Computed values

According to DFT-r2SCAN, V8Hg (I4/mmm) has a volume of 14.1 Å³/atom.
According to DFT-HSE06, Sr2Cr2O5 (Pmmm) has a largest spin moment on one atom of 2.837 μB.